When Bi2Zr4AsP (P-3m1, #164) is calculated with r2SCAN meta-GGA, the wavelength (dip in reflectance) is 520 nm and the reflectance (dip in reflectance) is 46 %.
We ran r2SCAN meta-GGA on HfGeS (I4/mmm, #139) and found that its wavelength (dip in reflectance) is 610 nm and its reflectance (dip in reflectance) is 35 %.
When the Mg-Ag-Ga compound Mg4AgGa3 (Pmma, #51) is calculated with r2SCAN meta-GGA, the wavelength (dip in reflectance) is 440 nm and the reflectance (dip in reflectance) is 71 %.
We ran r2SCAN meta-GGA on the Ca-Y-Pt-Au compound CaYPtAu (Amm2, #38) and found that its wavelength (dip in reflectance) is 600 nm and its reflectance (dip in reflectance) is 40 %.
We ran r2SCAN meta-GGA on the Ca-Mg-Rh compound CaMg8Rh4 (I4/mmm, #139) and found that its wavelength (dip in reflectance) is 420 nm and its reflectance (dip in reflectance) is 44 %.
When the Ni-Al compound Ni3Al7 (Im-3m, #229) is calculated with r2SCAN meta-GGA, the wavelength (dip in reflectance) is 490 nm and the reflectance (dip in reflectance) is 55 %.
We ran r2SCAN meta-GGA on LaRu4P3 (P4/mmm) and found that its wavelength (dip in reflectance) is 620 nm and its reflectance (dip in reflectance) is 43 %.
When the Y-Au-Al compound Y3Au2Al4 (C2/m, #12) is calculated with r2SCAN meta-GGA, the wavelength (dip in reflectance) is 410 nm and the reflectance (dip in reflectance) is 44 %.
We ran r2SCAN meta-GGA on the Zr-Pt-Cu-Zn compound ZrPtCuZn (F-43m, #216) and found that its wavelength (dip in reflectance) is 590 nm and its reflectance (dip in reflectance) is 32 %.
When ordered LaIn0.75Ga0.25 (P4/mmm, #123) is calculated with r2SCAN meta-GGA, the wavelength (dip in reflectance) is 630 nm and the reflectance (dip in reflectance) is 58 %.
When the tungsten telluride WTe2 (C2/m, #12) is calculated with r2SCAN+rVV10, the wavelength (dip in reflectance) is 690 nm and the reflectance (dip in reflectance) is 34 %.
We ran r2SCAN meta-GGA on the Rh-Cu-Al compound Rh2CuAl8 (C2/m, #12) and found that its wavelength (dip in reflectance) is 740 nm and its reflectance (dip in reflectance) is 54 %.